First-principles data

Crystal	Space group	System	Theory	Result
MnFe4Co2Pd	I4/mmm, no. 139	-	PBEsol	net magnetic moment μ 2.15 μB per atom
GdPd2Si2	I4/mmm, no. 139	uniaxial [001] strain of -3%	HSE03	volume per atom 17.1 Å3/atom